DFT results

DFT (r2SCAN) gives LaFe2AlO6 (P4/mmm) a density of states N(E) averaged over approximately EF ± 0.2 eV of 0.280 states/eV per atom, a spin polarization near the Fermi level of -20.68 % and a largest atomic spin magnetic moment of 3.403 Bohr magnetons.